Simulation summary

Compound	Space group	System	Theory	Near-Fermi-level density of states (DOS, window half-width ≈ 0.2 eV) [states/eV per atom]	E_strain [meV per atom]	Mean in-plane stress (negative in compression) [GPa]
ZrNbCN	#51	+1% biaxial strain in the (001) plane	r²SCAN	0.234	4.451	6.105
TaMoAuAl5	#25	-0.5% biaxial strain in the (100) plane	GGA-PBEsol	0.314	0.574	-1.177